When the reaction Ti(NH3)Cp2* → TiCp2* + NH3* on N/Ti-terminated TiN(100) is calculated with optB88-vdW//rev-vdW-DF2 (remark: this method puts whole depositions too far uphill), the reaction energy (each species adsorbed separately) is -0.09 eV.